crystal & space group & case & functional & remark & result \\
\hline
Zn12As7Te2 & C2/m, #12 & - & GGA-PBEsol & - & bulk modulus B 62 GPa \\
SrMg2As2 & P-3m1, #164 & - & r2SCAN, without spin-orbit coupling, averaged at 300 K, over all directions & - & average hole effective mass 0.63 m0 \\
NiPtSi & P-62m, #189 & - & r²SCAN & - & ΔE_f -0.62 eV atom⁻¹ \\
Zr6Cu3P8 & R-3m, #166 & He interstitial defect (He_{i}) & r²SCAN & - & He binding energy (one added atom) -1.30 eV; ΔV_rel(He_i) 4.8 Å^3; ΔM_tot of the cell on adding one He atom 0.00 μB \\
Sr4YO4N & I4/m, #87 & - & r²SCAN & - & ion-clamped dielectric constant (r²SCAN) 4.29 \\
Hf27Os26Cu & Pm-3m, #221 & no spin & r²SCAN & - & density ρ 17.70 g/cm3; cohesive energy 7.91 eV atom⁻¹; total density of states (TDOS) at E_F 0.205 per eV per atom \\
Ni(BF4)F (010) surface & Pnma, #62 & - & r2SCAN+U+rVV10 & - & surface energy σ 0.45 J/m² \\
Ni7CuSi16 & Fm-3m, #225 & H interstitial defect (H_{i}) & r²SCAN & in a cell of 24 atoms & H binding energy (one added atom) -1.57 eV; ΔV_rel(H_i) 6.6 Å^3 \\